Formula & Symmetry & Theory & Remark & Result \\
\hline
Cl$_{2}$CsRb & P4/mmm & r2SCAN, of the electrons alone, at long wavelengths & - & refractive index (RI) 1.639; optical birefringence 0.001 \\
Cs2Tl & Fm-3m & DFT (PBE) & - & E$_{f}$ 0.06 eV/atom \\
AsSSe & P3$_{1}$21 & DFT (r2SCAN) & - & energy relative to competing phases 32 meV atom⁻¹ \\
SbTeTh$_{2}$ & R$\bar{3}$m & DFT (r2SCAN) & - & shear modulus G 26 GPa; modulus of elasticity 71 GPa \\
LaRuSn2 & Cmcm & DFT (PBE) & - & net magnetic moment μ 0.00 μ_B/atom \\
BaCr$_{2}$O$_{8}$Tl$_{2}$ & R$\bar{3}$m & hybrid DFT (HSE06) & - & theoretical smallest direct gap 3.38 eV \\
Cu$_{2}$Mg$_{3}$S$_{4}$ & R$\bar{3}$m & DFT (r2SCAN) & - & E$_{f}$ -1.16 eV/atom \\
ReB2 & Pmmn & DFT (PBE) & - & net magnetic moment μ 0.00 μ_B/atom \\
CrSi$_{3}$U$_{4}$ & I4/mcm & DFT (r2SCAN) & the magnetic order is undecided & maximum local magnetic moment 3.08 μ_B; volume magnetization μ$_{0M}$ 0.00 T; abs(P(E$_{F}$)) 0.0 % \\
Ba$_{2}$CrO$_{6}$Sb & R3m & DFT (r2SCAN) & - & cell volume per atom 13.9 Å^3/atom \\
Ge5As4Te5 & R3m & r2SCAN+D4 & - & cell volume per atom 25.9 Å^3/atom \\
RbSe$_{2}$Tb & R$\bar{3}$m & DFT (PBE) & 4f moments left out & net magnetic moment μ 0.00 μ_B/atom \\
Al$_{4}$BaTe$_{7}$ & Pmn2$_{1}$ & DD-r2SCANH with spin-orbit coupling & - & theoretical VBM–CBM gap 2.39 eV \\
orthorhombic AgCl$_{2}$Cs & - & DFT (r2SCAN) & - & E$_{f}$ -1.46 eV/atom \\
Fe$_{3}$MnRh$_{4}$ & Im$\bar{3}$m & DFT (r2SCAN) & - & E$_{f}$ -0.31 eV/atom \\
Al$_{3}$LuNi$_{2}$ & P6/mmm & DFT (PBE) & - & net magnetic moment μ 0.00 μ_B/atom \\